* Si0.45Se0.55 glass: r2SCAN with HSE06's shift (remark: a learned potential made the glass) index of refraction at 1550 nm 2.320
* In0.17As0.31Te0.29Se0.23 glass: r2SCAN with HSE06's shift (remark: a learned potential made the glass) index of refraction at 1550 nm 3.578
* Ge0.27Si0.42Te0.05Se0.26 glass: r2SCAN with HSE06's shift (remark: a learned potential made the glass) index of refraction at 1550 nm 3.549
* Ge0.29Sb0.34Se0.37 glass: r2SCAN with HSE06's shift (remark: a learned potential made the glass) index of refraction at 1550 nm 4.461
* Ge0.19As0.23Se0.58 glass: r2SCAN with HSE06's shift (remark: a learned potential made the glass) index of refraction at 1550 nm 2.686
* Ge0.11Sb0.09Te0.56Se0.24 glass: r2SCAN with HSE06's shift (remark: a learned potential made the glass) index of refraction at 1550 nm 4.105
* Ga0.07Ge0.1Te0.53Se0.3 glass: r2SCAN with HSE06's shift (remark: a learned potential made the glass) index of refraction at 1550 nm 3.682
* Ge–Sb–Te glass (10 at.% Ge, 60 at.% Sb and 30 at.% Te): r2SCAN with HSE06's shift (remark: a learned potential made the glass) index of refraction at 1550 nm 5.979
* Ge0.1As0.32S0.58 glass: r2SCAN with HSE06's shift (remark: a learned potential made the glass) index of refraction at 1550 nm 2.349
* Ge0.45Se0.29S0.26 glass: r2SCAN with HSE06's shift (remark: a learned potential made the glass) index of refraction at 1550 nm 2.960
* amorphous Ge17Te67S16: r2SCAN with HSE06's shift (remark: a learned potential made the glass) index of refraction at 1550 nm 4.117
* As0.36Se0.14S0.5 glass: r2SCAN with HSE06's shift (remark: a learned potential made the glass) index of refraction at 1550 nm 2.513
* Ge0.13Te0.38S0.49 glass: r2SCAN with HSE06's shift (remark: a learned potential made the glass) index of refraction at 1550 nm 3.102
* Ge0.19Te0.23Se0.58 glass: r2SCAN with HSE06's shift (remark: a learned potential made the glass) index of refraction at 1550 nm 2.930
* Ge0.38As0.14Se0.48 glass: r2SCAN with HSE06's shift (remark: a learned potential made the glass) index of refraction at 1550 nm 3.286
* Si0.49S0.51 glass: r2SCAN with HSE06's shift (remark: a learned potential made the glass) index of refraction at 1550 nm 2.277
* amorphous As15Se50Te35: r2SCAN with HSE06's shift (remark: a learned potential made the glass) index of refraction at 1550 nm 3.704
* Ga0.25Ge0.14Se0.61 glass: r2SCAN with HSE06's shift (remark: a learned potential made the glass) index of refraction at 1550 nm 2.628
* amorphous Sb32Te55Se13: r2SCAN with HSE06's shift (remark: a learned potential made the glass) index of refraction at 1550 nm 4.754
* amorphous Sb53Ge10Ga7Se30: r2SCAN with HSE06's shift (remark: a learned potential made the glass) index of refraction at 1550 nm 4.901
* amorphous Ge22Se64Te14: r2SCAN with HSE06's shift (remark: a learned potential made the glass) index of refraction at 1550 nm 2.718
* amorphous Ga30As14Ge8Se48: r2SCAN with HSE06's shift (remark: a learned potential made the glass) index of refraction at 1550 nm 2.878
* Ge0.33As0.28Se0.23S0.16 glass: r2SCAN with HSE06's shift (remark: a learned potential made the glass) index of refraction at 1550 nm 3.063
* Ge0.09Si0.1As0.27Se0.54 glass: r2SCAN with HSE06's shift (remark: a learned potential made the glass) index of refraction at 1550 nm 2.611
* Si0.06Se0.73S0.21 glass: r2SCAN with HSE06's shift (remark: a learned potential made the glass) index of refraction at 1550 nm 2.473
* Ge0.44Sb0.2Se0.36 glass: r2SCAN with HSE06's shift (remark: a learned potential made the glass) index of refraction at 1550 nm 4.104
* Sb0.22Te0.49Se0.29 glass: r2SCAN with HSE06's shift (remark: a learned potential made the glass) index of refraction at 1550 nm 4.428
* Ge0.32As0.25Te0.43 glass: r2SCAN with HSE06's shift (remark: a learned potential made the glass) index of refraction at 1550 nm 4.368
* Ge0.31Sb0.22Se0.47 glass: r2SCAN with HSE06's shift (remark: a learned potential made the glass) index of refraction at 1550 nm 4.023
* amorphous Si26Se62Te12: r2SCAN with HSE06's shift (remark: a learned potential made the glass) index of refraction at 1550 nm 2.390
* Ge0.15As0.34Se0.51 glass: r2SCAN with HSE06's shift (remark: a learned potential made the glass) index of refraction at 1550 nm 2.834
* Ge0.29Te0.23Se0.48 glass: r2SCAN with HSE06's shift (remark: a learned potential made the glass) index of refraction at 1550 nm 2.904